Computed values

Bi2Sb3 (#8) / r²SCAN+rVV10 / per-atom electron population of the occupied Sb(5p) states 3.3 / occupied Sb 5p band centre relative to E_F -2.94 eV
HfMn4Ni15 (#123) / DFT (r2SCAN) / per-atom electron population of the occupied Hf(5d) states 3.3 / occupied Hf 5d band centre relative to E_F -3.31 eV / per-atom electron population of the occupied Mn(3d) states 5.7 / occupied Mn 3d band centre relative to E_F -2.55 eV / per-atom electron population of the occupied Ni(3d) states 8.8 / occupied Ni 3d band centre relative to E_F -2.10 eV
YScP (#139) / DFT (r2SCAN) / per-atom electron population of the occupied Y(4d) states 2.2 / occupied Y 4d band centre relative to E_F -2.24 eV / per-atom electron population of the occupied Sc(3d) states 2.0 / occupied Sc 3d band centre relative to E_F -1.63 eV / per-atom electron population of the occupied P(3p) states 4.0 / occupied P 3p band centre relative to E_F -3.64 eV
CaPbCu2F8 (#82) / r²SCAN+U / per-atom electron population of the occupied Pb(6s) states 1.9 / band center ε_6s − E_VBM of occupied Pb states -4.07 eV / per-atom electron population of the occupied Pb(6p) states 0.6 / band center ε_6p − E_VBM of occupied Pb states -3.57 eV / per-atom electron population of the occupied Cu(3d) states 9.1 / band center ε_3d − E_VBM of occupied Cu states -3.16 eV
Y2Co2Al (Immm) / DFT (r2SCAN) / per-atom electron population of the occupied Y(4d) states 2.1 / occupied Y 4d band centre relative to E_F -2.05 eV / per-atom electron population of the occupied Co(3d) states 7.8 / occupied Co 3d band centre relative to E_F -2.13 eV / per-atom electron population of the occupied Al(3p) states 2.6 / occupied Al 3p band centre relative to E_F -2.40 eV
MnAu6In2 (#136) / DFT (r2SCAN) / per-atom electron population of the occupied In(5p) states 2.6 / occupied In 5p band centre relative to E_F -4.23 eV
Mn3Ni2Pt3 (#71) / DFT (r2SCAN) / per-atom electron population of the occupied Mn(3d) states 5.5 / occupied Mn 3d band centre relative to E_F -3.28 eV / per-atom electron population of the occupied Ni(3d) states 8.9 / occupied Ni 3d band centre relative to E_F -1.62 eV / per-atom electron population of the occupied Pt(5d) states 9.1 / occupied Pt 5d band centre relative to E_F -3.76 eV
La3IrSn2 (#62) / DFT (r2SCAN) / per-atom electron population of the occupied Sn(5s) states 1.4 / occupied Sn 5s band centre relative to E_F -7.28 eV / per-atom electron population of the occupied Sn(5p) states 2.9 / occupied Sn 5p band centre relative to E_F -1.82 eV
Sr3Bi9Ta7SiO36 (#1) / DFT (r2SCAN) / per-atom electron population of the occupied Si(3p) states 0.9 / band center ε_3p − E_VBM of occupied Si states -4.94 eV / per-atom electron population of the occupied O(2p) states 5.0 / band center ε_2p − E_VBM of occupied O states -2.56 eV
Sr2MgGa3Ge4 (#115) / DFT (r2SCAN) / per-atom electron population of the occupied Ga(4s) states 1.2 / occupied Ga 4s band centre relative to E_F -6.97 eV / per-atom electron population of the occupied Ga(4p) states 2.2 / occupied Ga 4p band centre relative to E_F -4.36 eV / per-atom electron population of the occupied Ge(4s) states 1.5 / occupied Ge 4s band centre relative to E_F -8.57 eV
La3YFe4O12 (#6) / r²SCAN+U / per-atom electron population of the occupied Fe(3d) states 5.7 / band center ε_3d − E_VBM of occupied Fe states -5.48 eV / per-atom electron population of the occupied O(2p) states 5.0 / band center ε_2p − E_VBM of occupied O states -2.45 eV
Y4BiAs2 (#63) / r²SCAN+rVV10 / per-atom electron population of the occupied Y(4d) states 2.0 / per-atom electron population of the occupied Bi(6s) states 1.6 / occupied Bi 6s band centre relative to E_F -11.24 eV / per-atom electron population of the occupied Bi(6p) states 3.9 / occupied Bi 6p band centre relative to E_F -2.78 eV / per-atom electron population of the occupied As(4s) states 1.5
LaAu2InAl (#129) / DFT (r2SCAN) / per-atom electron population of the occupied La(5d) states 2.1 / occupied La 5d band centre relative to E_F -2.29 eV / per-atom electron population of the occupied La(4f) states 0.1 / occupied La 4f band centre relative to E_F -1.89 eV / per-atom electron population of the occupied Au(5d) states 9.6 / occupied Au 5d band centre relative to E_F -5.14 eV
tetragonal BaNi2P4 / DFT (r2SCAN) / per-atom electron population of the occupied Ba(5p) states 6.0 / occupied Ba 5p band centre relative to E_F -13.36 eV / per-atom electron population of the occupied Ni(3d) states 8.9 / occupied Ni 3d band centre relative to E_F -2.38 eV / per-atom electron population of the occupied P(3p) states 3.8 / occupied P 3p band centre relative to E_F -4.55 eV
Na2Ti2Bi2O (#139) / DFT (r2SCAN) / per-atom electron population of the occupied Ti(3d) states 2.7 / occupied Ti 3d band centre relative to E_F -2.14 eV / per-atom electron population of the occupied Bi(6s) states 1.7 / occupied Bi 6s band centre relative to E_F -11.05 eV / per-atom electron population of the occupied Bi(6p) states 4.1 / occupied Bi 6p band centre relative to E_F -2.41 eV
Ba2AuScO6 (R-3m) / DFT (r2SCAN) / per-atom electron population of the occupied O(2p) states 5.1 / band center ε_2p − E_VBM of occupied O states -1.77 eV